{"formula": "BiAu2Ag2", "sg": "C2/m", "xc": "r2SCAN", "elastic constant (C46) [GPa]": -5.9}
{"formula": "ZnRhLa6", "sg": "I4/mmm", "xc": "r2SCAN", "elastic constant (C11) [GPa]": 57.9, "elastic constant (C12) [GPa]": 30.2, "elastic constant (C13) [GPa]": 29.0, "elastic constant (C33) [GPa]": 48.7, "elastic constant (C44) [GPa]": 15.3, "elastic constant (C66) [GPa]": 24.6}
{"formula": "AgPt4Pd", "sg": "P4/mmm", "xc": "r2SCAN", "net moment [μB/atom]": 0.12}
{"formula": "Hf3Ir5", "sg": "Cmmm", "xc": "r2SCAN", "colour CIELAB (L*)": 78, "colour CIELAB (a*)": -1, "colour CIELAB (b*)": 4, "colour CIELAB (C*)": 4}
{"formula": "cubic cesium perchlorate", "sg": "F-43m", "xc": "r2SCAN", "mean Bader basin volume (Cs) [Å³]": 36.5, "mean Bader basin volume (Cl) [Å³]": 5.6, "mean Bader basin volume (O) [Å³]": 17.4}
{"formula": "CdNi4Zr", "sg": "F-43m", "xc": "r2SCAN", "energy of formation [eV/atom]": -0.34}
{"formula": "C9H10ClNO3S", "sg": "P-1", "xc": "HSE06", "calculated least direct gap [eV]": 4.73, "calculated band gap with spin-orbit coupling [eV]": 4.72}
{"formula": "KLiInAs2", "sg": "C2/m", "xc": "r2SCAN+rVV10 shifted to the HSE06 gap", "refractive index at long wavelengths": 3.30, "electronic permittivity": 10.9, "refractive index at 589 nm": 3.39, "birefringence at long wavelengths": 0.585, "birefringence at 589 nm": 1.128, "onset of direct absorption at 1 per μm [eV]": 0.68}